Simulation summary

Within DFT-LDA, Ir substituting for Rh in CaAgRhH6 (F-43m) (1 in 4) (remark: doubtful: it includes the strain energy of another functional's geometry) is found to have an energy of substitution of -0.3 eV. Within r2SCAN meta-GGA, V_Zn (q = 0) in ordered Mg0.75Zn0.25La (P4/mmm) (32-atom cell, μ_i = μ_i(pure element)) is found to have a ΔE_f of 1.3 eV. Within GGA-PBEsol, ordered AuCu2Mg0.5Zn0.5 (C222) is found to have a ΔH_f of -0.2 eV atom⁻¹. Within GGA-PBEsol, Ga_Au in Ba4SrAu (P21/m) (on 1 of 4 sublattice sites) is found to have an energy of substitution of 0.9 eV. Within MACE-MPA-0 (machine-learned potential), As_Se in Sb2S2Se (R3m) (on 1 of 7 sublattice sites) (remark: doubtful: it includes the strain energy of another functional's geometry) is found to have an energy of substitution of 0.7 eV. Within r2SCAN meta-GGA, Ga4BNP4 (Cm) is found to have a cell volume per atom of 16 Å^3/atom. Hf2Ti2N3 (C2/m) was studied in r2SCAN+rVV10+SOC, where its cell volume per atom equals 12 Å^3/atom. Within vdW-DF, the (11-20) surface of ordered CdS0.8Se0.2 (R-3m) (slab thickness = 5.8 Å) is found to have a N(E) within ~0.2 eV of E_F of 0.334 states/eV per atom. Within r2SCAN meta-GGA, YRh2B2C (Fmmm) is found to have an incompressibility of 214 GPa. Within r2SCAN meta-GGA, Hf3Ti2NbCoSb2 (Amm2) is found to have a transverse wave speed c_T in a polycrystalline solid of 2.761 km s⁻¹ and a Debye temperature from elastic constants of 342.6 K. Within HSE06 hybrid DFT, IrCoSi (P4/nmm) (remark: doubtful: a missing or small moment may come from starting with too little spin, or none) is found to have a N(E) within ~0.4 eV of E_F of 0.512 states/eV per atom. Within r2SCAN meta-GGA, a neutral Al-on-As antisite (site 2 of 6) in GaAl6As6Sb (Cm) (42-atom cell, from the pure elements) is found to have a ΔE_f of 4.0 eV. A 2D slab of SrS2O6 (R3) (4 monolayers) was studied in r2SCAN meta-GGA (remark: doubtful: the cells may differ in a second way, such as a distortion that only some of them made, so their differences needn't come from the stated change), where its calculated VBM–CBM gap equals 6.3 eV. Within LDA+SOC, InAlSe3 (R3m) is found to have a calculated direct gap E_g,dir of 0.490 eV. The (11-20) surface of CoPt2Ni (R-3m) (slab thickness = 12.0 Å) was studied in r2SCAN meta-GGA, where its ⟨d_NN⟩ equals 2.564 Å, its slab thickness between the outermost nuclei equals 10.68 Å and its shortest interatomic distance d_min equals 2.412 Å. A neutral Ge-on-In antisite in ZnIn2GeO6 (C2/m) (40-atom cell, from the pure elements) was studied in r2SCAN+SOC, where its ΔE_f equals 1.9 eV. Within evGW@r2SCAN, Na_Ti (q = 0) in NaTi2Cl6 (P-31m) (supercell size: 27 atoms) is found to have a calculated widest gap in the density of states around E_F of 3.862 eV. Within PET-OMAD-S (machine-learned potential), the (100) surface of BaMgAu2Zn (I-4m2) (4.3 Å film) is found to have a surface energy σ of 0.7 J/m². Te_Bi (q = 0) (site 1 of 3) in Ge2Bi3SbTe8 (P1) (28-atom cell, μ_i = μ_i(pure element)) was studied in rev-vdW-DF2 (remark: doubtful: it includes the strain energy of another functional's geometry), where its ΔE_f equals 1.2 eV. Within r2SCAN meta-GGA, Sc_Hf (site 2 of 4) in Hf7C3 (R-3m) (on 1 of 28 sublattice sites) (remark: doubtful) is found to have an energy of substitution of 0.8 eV. Within DFT-LDA, ZrCrB (P4/nmm) is found to have a min. optical phonon freq. at Γ (imag. as negative) of 191.4 1/cm. Within rSCAN, In_Al (site 1 of 3) in MgAl6HfN8 (C2/m) (on 1 of 12 sublattice sites) (remark: doubtful: it includes the strain energy of another functional's geometry) is found to have an energy of substitution of 4.8 eV. The (100) surface of Hf2PdGe2 (P4/mbm) (slab thickness = 13.1 Å) was studied in mBEEF, where its work function φ equals 3.7 eV. O_i (q = 0) in MgMnAu14 (P4/mmm) (supercell size: 32 atoms) was studied in r2SCAN meta-GGA (remark: doubtful: the result may have an error that comes from the set-up or the analysis), where its largest single-site spin moment (m_max) equals 4.374 μB.